Simulation summary

Calculations on Ti3WNi2 in P4/mmm with SOGGA yield a density of states within about 0.2 eV of the Fermi level of 1.170 states/eV per atom.
With DD-r2SCANH, we obtain for a neutral interstitial O atom in Cd2GeSe4 in I-4 (35 atoms/cell) a theoretical widest gap near the Fermi level of 2.228 eV and a theoretical gap between filled and empty levels of 2.228 eV.
With r2SCAN, we obtain for Mg2Zn2S3Te in Cm a formation energy of -1.12 eV per atom.
Calculations on W substituting for Hf (15-fold site) in Hf3AlN in Cmcm (1 in 18) with r2SCAN yield a density of states within about 0.4 eV of the Fermi level of 0.428 states/eV per atom.